Simulation summary

Task: estimate the r²SCAN (VASP, on a learned potential's structure, cutoff ev: 450, mesh ang: 32, semicore: True) result for a (11-23) grain boundary in Ru with O in hole 2.
Answer: average segregation energy per defect -1.90 eV